Calculated properties

| formula | symmetry | method | DOS at the Fermi level [per eV per atom] |
|---|---|---|---|
| La2YIn | I4/mmm | DFT-r2SCAN | 1.12 |